First-principles data

Compound & System & Theory & Remark & Result \\
\hline
TiO$_2$ in the rutile structure with Nd on 1 of the Ti sites and H on 1 of the interstitial sites in 8 formula units & minimum-energy configuration among those tried, relaxed to σ = 0, SG P1, ideal rutile axes a ≤ b, one domain, 0 K, constant strain & PBEsol & the same calculation in r2SCAN+rVV10 missed its lab check; the rutile cell is partly reconstructed; the cell is polar, so this may be a frozen ferroelectric's response; undoped rutile TiO2 comes out much too soft & average total (electronic + ionic) dielectric constant 45.1; ε$_a$(0) 37.5; static ε$_r$ along b 41.5; total (ionic + electronic) dielectric constant in the c direction 56.3 \\
Er-doped tetragonal (P42/nmc) Hf$_{0.5}$Zr$_{0.5}$O$_2$ with Er on 6.25% of cation sites and compensating vacancies on 1.56% of O sites & lattice-matched to the polar phase's (111) plane under -2% biaxial strain, own minimum-energy orientation, cation disorder from a single Hf$_{15}$Zr$_{15}$Er$_2$O$_{63}$ SQS & LDA & the same calculation in r2SCAN+rVV10 missed its lab check & average clamped static dielectric constant 34.4; zero-frequency out-of-plane permittivity, strain-clamped, with the fourfold axis roughly 55° from the film normal 40.9; lowest principal low-frequency permittivity at constant strain, electronic plus ionic 21.7; intermediate principal static dielectric constant (strain-clamped) 32.8; largest eigenvalue of the static dielectric tensor at fixed strain 48.6 \\
t-ZrO$_2$ (space group P42/nmc) co-doped with 6.25% La and 6.25% Y on cation sites plus 3.12% compensating V_O per O site & no applied stress, one SQS realization with cell contents Zr$_{28}$La$_2$Y$_2$O$_{62}$ & PBEsol & the same calculation in r2SCAN+rVV10 missed its lab check & average clamped static dielectric constant 36.7; lowest principal low-frequency permittivity at constant strain, electronic plus ionic 26.5; intermediate principal static dielectric constant (strain-clamped) 36.6; largest eigenvalue of the static dielectric tensor at fixed strain 47.2 \\
polar o-HfO$_2$ co-doped with cation-site La (3.12%) and anion-site F (1.56%) & no applied stress, one SQS realization with cell contents Hf$_{31}$LaO$_{63}$F & PBEsol & - & average clamped static dielectric constant 22.6; clamped static relative permittivity along a (long axis) 20.3; ε$_{22}$^S (static) 24.9; static relative permittivity ε$_r$ along the polar c-axis at constant strain 22.6 \\